Simulation summary

ScIrGa (space group Pnma)
functional: DFT (PBEsol)
volume per atom: 16.6 Å³/atom